Computed values

Crystal; Space group; System; Functional; Remark; Hole conductivity effective mass (directional harmonic mean) [mₑ]
C5H5NO3S; No. 14; at 1.5 GPa; HSE03; doubtful; 7.064